When cadmium cobalt selenide (CdCoSe₂) in R3m is calculated with DFT (PBEsol), the density of states within about 0.2 eV of the Fermi level is 0.666 states/eV per atom, the mean Fermi velocity is 2.670 10⁵ m/s, the spin polarisation near the Fermi level is -26.83 % and the largest spin moment on one atom is 1.582 μB.
We ran WC on the Mo-Ru-Ni compound MoRu₂Ni in P6̄m2 and found that its density of states within about 0.2 eV of the Fermi level is 1.407 states/eV per atom and its mean Fermi velocity is 2.860 10⁵ m/s.